Q: What does PET-OMat-S+D3(BJ) (machine-learned potential) give for InGa3Se3S (P3m1) (-1% biaxial strain in the (0001) plane)?
A: The volume per atom is 25 Å3/atom.

Task: estimate the r²SCAN result for a nanosheet of ordered W<sub>0.5</sub>Mo<sub>0.5</sub>S<sub>2</sub>.
Answer: IP 6.0 eV

Q: What does HSE06@PBE give for TaY<sub>3</sub>O<sub>7</sub> (Cmcm, #63) (at 8 GPa)?
A: The calculated lowest direct bandgap is 5.409 eV.

Task: estimate the PBEsol result for B2 AlCo.
Answer: near-Fermi-level density of states (DOS, window half-width ≈ 0.2 eV) 0.408 states/eV per atom and ⟨v<sub>F</sub>⟩ 2.905 10⁵ m/s

Task: estimate the PBE result for FeCrAs<sub>2</sub> (P-3m1, #164) (+1.5% biaxial strain in the (0001) plane).
Answer: strain perpendicular to the (0001) plane -1.170 %

Q: What does PBE+U give for Zn<sub>2</sub>Ni<sub>2</sub>OF<sub>6</sub> (Fd-3m, #227)?
A: The largest local magnetic moment (spin contribution) is 1.830 μ_B.

Task: estimate the PBE+D3(BJ) result for Hg6PAs (P-6m2) (on the lattice of Hg6PSb).
Answer: mean nearest-neighbour distance 3.033 Å and average of the 6 shortest interatomic distances from the As site 3.061 Å

Task: estimate the PBEsol result for Al<sub>8</sub>CoNiIr<sub>2</sub> (C222, #21).
Answer: formation energy -0.5 eV atom⁻¹

Q: What does MACE-MPA-0 (machine-learned potential) give for InGaAs2 (Cm) (-2.4% uniaxial strain along [100])?
A: The strain energy per atom is 3.137 meV atom⁻¹ and the uniaxial stress (tension positive) is -1.538 GPa.

Task: estimate the PBE result for In<sub>4</sub>ZnCdO<sub>8</sub> (F-43m, #216).
Answer: calculated bandgap energy 1.2 eV

Q: What does HSE06@PBE give for smithsonite (ZnCO<sub>3</sub>) (+1.5% biaxial strain in the (0001) plane, other dimensions held)?
A: The calculated lowest direct bandgap is 6.653 eV.

Task: estimate the EAM (force field) result for Ni<sub>9</sub>PtCo<sub>2</sub> (P4/mmm, #123).
Answer: elastic stiffness coefficient c<sub>44</sub> 114.3 GPa, ν<sub>H</sub> 0.323, speed of sound (longitudinal, polycrystalline) 5.271 km s⁻¹, polycrystalline shear wave velocity 2.698 km s⁻¹ and elastic Debye temperature θ<sub>D</sub> 403.4 K